First-principles data

Cs2Rb3AgAu4 (space group R-3m); r2SCAN+rVV10; density: 6.72 g/cm³; energy above competing phases: 69 meV/atom; cohesive energy: 2.42 eV/atom; states at Fermi level: 0.00 per eV per atom
Na11Pd2Au7 (space group Cm); r²SCAN; density: 7.28 g/cm³; cohesive energy: 2.49 eV/atom; states at Fermi level: 0.262 per eV per atom
TaCCl (space group Pmmn), no spin; r2SCAN+rVV10; density: 6.92 g/cm³; cohesive energy: 6.58 eV/atom; states at Fermi level: 0.001 per eV per atom
Y2MnMoO6 (space group P2_1/c); r2SCAN+U; density: 5.79 g/cm³
Ni5CuGa2Al2 (space group R-3m); r²SCAN; density: 7.87 g/cm³; energy above competing phases: 24 meV/atom; cohesive energy: 4.43 eV/atom; states at Fermi level: 0.48 per eV per atom
Lu2ScGe2 (space group P4/mbm); r²SCAN; density: 8.33 g/cm³; energy above competing phases: 57 meV/atom; cohesive energy: 4.95 eV/atom; states at Fermi level: 0.67 per eV per atom
As4Se2S2 (space group C2/c); r2SCAN+rVV10; density: 4.15 g/cm³; energy above competing phases: 7 meV/atom; cohesive energy: 3.11 eV/atom
PbGeF6 (space group R-3m); r²SCAN; density: 6.40 g/cm³; energy above competing phases: -76 meV/atom; cohesive energy: 4.18 eV/atom